DFT results

- Cd2CSe2Br4 in P2/m: r2SCAN+rVV10 calculated density 4.40 g/cm^3, energy above the convex hull of competing phases 254 meV per atom, atomisation energy per atom 2.86 eV atom⁻¹
- RbPt3Bi2 in I4/mmm: r2SCAN+rVV10 calculated electronic band gap 0.00 eV
- ScKH3 in Pm-3m: r2SCAN (remark: the magnetic order is undecided) net spin moment 0.00 Bohr magnetons per atom
- K2Be2TeS4 in Cccm: r2SCAN+rVV10 lowest Γ-point optical vibrational wavenumber 34 cm^-1, max. Gamma-point phonon frequency (incl. LO/TO splitting) 598 cm^-1